cell of 16 MgO formula units in the NaCl structure with 4 Be substituting for Mg, one quasirandom P1 structure, (001) film strained to match the VN lattice in plane by r²SCAN+rVV10 (remark: not checked against measurements) -> average length of the bonds to beryllium 1.591 angstrom, min. Be bond length 1.541 angstrom, Be effective coordination number 2.9, maximum displacement of beryllium atoms from their ideal sites 0.92 angstrom, average length of the bonds to magnesium 2.065 angstrom, min. Mg bond length 1.952 angstrom
an extra Sb atom in amorphous SiO2, charge +2, Fermi level at mid-gap, mean over cells' lowest sites by DFT (r2SCAN) (remark: not checked against measurements; a learned potential made the glass) -> solution energy with bulk antimony as the reference state 4.83 eV, solution energy with a gas-phase Sb atom as reference 2.29 eV
pristine (0001) facet of h-La2O3, reaction La* + SiCl4(g) → [1 Si in La's place, with 1 Cl adsorbed]* + LaCl3(g) at a top La atom (originally bonded to 6 O), periodic surface cell, 1.20 nm² in area by ωB97M-V//r²SCAN+rVV10 (remark: not checked against measurements) -> reaction energy for the conversion step -1.28 eV
aqueous Cl⁻, singlet by ωB97M-V/SMD//B3LYP-D4 with no outer waters -> net atomic charge of the most negative donor atom from IAO population analysis -1 e
electron-impact dissociative attachment of NHF2 gas forming NF2 and H⁻ by CCSD(T)//ωB97X-D3(BJ) (remark: not checked against measurements) -> reaction threshold energy from thermochemistry at 0 K 2.40 eV
Cl-passivated Si(100)-2×1 surface (one Cl per dimer atom) relative to amorphous SiO2 with 4.1 OH groups per nm², initial uptake of HfCl4 after the inhibitor (dimethylamino)trimethylsilane (100 Pa; a layer with a one-molecule gap in each cell wherever it stays), precursor pressure of 10 Pa by transition-state theory on rev-vdW-DF2//r²SCAN+rVV10 (no better than guessing on published processes) (remark: this method missed its lab check on sticking probabilities; first steps on ideal surfaces, not a film's selectivity; one patch of a glass that a learned potential made; the limits are for a further step that takes 1 s or no time; the slab has a lower form; this approach missed its lab check on selectivity; uptake on Cl-terminated Si is rough; uptake on SiO2 may be too high) -> lower limit of the log10 uptake rate ratio (Cl-terminated Si/SiO2) at 150 °C -36.0, lower limit of the log10 uptake rate ratio (Cl-terminated Si/SiO2) at 250 °C -31.3, upper bound on log10 of the ratio of the uptake rate on Cl-terminated Si to that on SiO2 at 150 °C -26.2, upper bound on log10 of the ratio of the uptake rate on Cl-terminated Si to that on SiO2 at 250 °C -21.3
one N atom replacing one O atom in amorphous In-Ga oxide (In:Ga atomic ratio 1:1), at the oxygen site bound to gallium at 1.84 and 1.85 Å and to indium at 2.18 Å before defect formation by DFT (r2SCAN) (remark: a learned potential made the glass; not checked against measurements, and a related check on crystals missed; a single hole may be bound too weakly; one site in one model) -> effective correlation energy U_eff 0.76 eV
gas-phase electron-impact dissociative ionization e + RhCl(CO)2 → Rh(CO)2⁺ + Cl + 2e by PBE0-D3(BJ)//ωB97X-D3(BJ) (remark: not checked against measurements; a ground state's spin is unsure) -> reaction threshold energy from thermochemistry at 0 K 11.53 eV